PBEsol gives In2SnGeTe4 [P2/m] a density of states within about 0.4 eV of the Fermi energy of 0.410 states/eV per atom.

HSE06 gives a neutral aluminum monovacancy (V_Al) (8-fold site) in Sc4MoAl3 [I4/mmm] (32-atom cell) a density of states within about 0.4 eV of the Fermi energy of 0.413 states/eV per atom.

PBEsol gives the (11-20) facet of Sc4GaGeC2 [P-6m2] (6.5 Å film) (remark: doubtful) a density of states within about 0.2 eV of the Fermi energy of 0.500 states/eV per atom.

PBEsol gives Co substituting for V in alpha-Cu3V2O8 [P-1] (1 in 4) an a of 5.101 Å, a b-axis lattice constant of 5.267 Å, a cell parameter along the c axis of 6.531 Å, an average distance from the dopant site to its 4 nearest neighbors of 1.726 Å and an atomic volume change ΔΩ/Ω_0 of -1.086 %.

MACE-MPA-0 (machine-learned potential) predicts that Hf5In [P-62m] has a bulk modulus B_0 of 114 GPa.

CAM-B3LYP gives a phosphorus substitutional on oxygen (P_O) in Na3WO4Cl [P4/nmm] (1 in 16) (remark: doubtful) a calculated widest gap in the density of states around E_F of 4.576 eV.

HSE06 predicts that a (100) surface slab of LuZnSn2 (about 8 Å thick, with Sc for the outermost Lu) has a density of states within about 0.2 eV of the Fermi energy of 0.458 states/eV per atom.

r2SCAN predicts that Ca2Cu2AsSb [P-6m2] has an enthalpy of formation of -0.84 eV per atom.

PBEsol gives the (1 0 0) facet of Cu2SiSSe2 [Cmc21] (11.4 Å film) a specific surface energy of 0.17 J/m².

HSE06 gives CsRbMg2Bi2 [P4mm] a calculated widest gap in the density of states around E_F of 0.903 eV and a calculated gap between the highest occupied and lowest unoccupied levels of 0.903 eV.

PBEsol predicts that a neutral Pt-on-Ta antisite in Ta2Pt9Ni [P4/mmm] (24-atom cell) has a density of states within about 0.4 eV of the Fermi energy of 0.996 states/eV per atom, a spin polarization ratio near the Fermi energy of -14.72 %, a total spin magnetic moment of the cell of 2.499 μB and a maximum local spin moment of 0.824 μB.

r2SCAN predicts that the neutral hydrogen interstitial (H_i) in rhombohedral boron nitride (64-atom cell) has a total spin magnetic moment of the cell of 1 μB and a maximum local spin moment of 0.050 μB.

PBEsol+D3(BJ)-ATM predicts that the neutral hydrogen interstitial (H_i) in SrPtO3 [Cmcm] (30-atom cell, from the pure elements) has an E_form of 0.57 eV.

HSE06 gives a lithium substitutional on bismuth (Li_Bi) in rhombohedral Ba2BiTaO6 (1 in 4) (remark: doubtful) a total spin magnetic moment of the cell of 0.252 μB and a maximum local spin moment of 0.071 μB.

PBEsol predicts that the (1 1 0) facet of Fe4Pt [I4/m] (4.6 Å film) has a specific surface energy of 2.94 J/m².

HLE17 gives neutral sulfur on the tin site (S_Sn) in SnZrNb2S8 [P3m1] (48-atom cell) a density of states within about 0.4 eV of the Fermi energy of 0.386 states/eV per atom.